## tetragonal CaSb3O4Br3 (I4mm)
hybrid DFT (HSE06) results
calculated energy gap: 1.69 eV

## rhombohedral ZrBrCl (R3m)
r2SCAN+rVV10 results
net magnetization: 0.00 μB/atom

## orthorhombic CsNaTiO3 (Cmcm)
DFT (r2SCAN) results
D_calc: 4.41 g/cm3
energy above the convex hull of competing phases: -4 meV/atom
cohesive energy: 5.14 eV per atom

## NiPtCuAl (P4/nmm)
DFT-PBEsol results
phonon contribution to the resistivity at T = 300 K along the best-conducting axis: 4.96 uOhm cm
electrical resistivity anisotropy ratio (max/min): 1.33
resistivity due to phonon scattering at 77 K, calculated with Ziman's formula: 0.96 uOhm cm
temperature coefficient of the phonon-limited resistivity at 300 K: 0.364 % per K
τ_Drude(300 K): 28.3 fs
plasma frequency (PBEsol): 5.39 eV